DFT results

Interstitial Dy in Dy2O3 (Ia-3) was studied in r2SCAN with HSE06 band edges, where its zero phonon line (hole capture at charge +2) equals 3.91 eV, its relaxation energy (hole capture at charge +2) equals 0.89 eV, its mean phonon energy (hole capture at charge +2) equals 50 meV, its lower bound on the Huang Rhys factor (hole capture at charge +2) equals 18.0, its classical barrier to nonradiative capture (hole capture at charge +2) equals 2.55 eV and its emission peak if radiative (hole capture at charge +2) equals 3.02 eV.